DFT results

[r²SCAN+rVV10] bare W(110), bis(tert-butylimido)bis(dimethylamido)molybdenum adsorbed on a full inhibitor layer of butanethiol (bound by BuSH → C4H9* + S* + ½ H2; 2.7 per nm²), less one molecule per cell,, 1.48 nm² cell: shortest distance from the molecule's H to the surface's W = 2.50 Å, height of the precursor's Mo above the undisturbed layer's top heavy atom = 0.5 Å, net Bader charge of the adsorbed molecule = -0.06 e